Computed values

formula; system; functional; remark; area-normalized resistance [fΩ m²]; mean probability of electron backscattering at the interface [%]; areal Landauer conductance [×10¹⁵ S/m²]
the bcc Mo(001) / 6.7 Cl atoms per nm² / bcc Mo(001) junction; listed from the bottom up, close-packed rows parallel; LAK + Landauer transport; "the same calculation in r2SCAN missed its lab check on sharp joins of pure metals; an idealized interface"; 1.39; 62.6; 0.4516